Computed values

With hybrid DFT (HSE06), we obtain for Zn on Sn's site in rutile SnO2 (P42/mnm) (charge -1, spin 1/2, about Cs symmetry, nucleus: Sn with 6 O at 2.06 to 2.07 Å, 3.72 Å from the atom with the most spin) a site spin magnetisation (Voronoi-cell integration) of 0.000 electrons.